MoSTe [R3m] (biaxially strained by -3% in the (0001) plane) was studied in DFT (LDA), where its lowest zone-centre optic mode frequency (negative when imaginary) equals 163.8 1/cm.